Simulation summary

crystal  space group  theory  net magnetic moment μ [Bohr magnetons per atom]
Ni4YSi2  I4/mcm, No. 140  r2SCAN  0.0
LiMnP  P4/nmm  HSE06+D3  0.0
NiCr2Se4  C2/m  r²SCAN+rVV10  0.0
NiP2  P-1  r2SCAN  0.0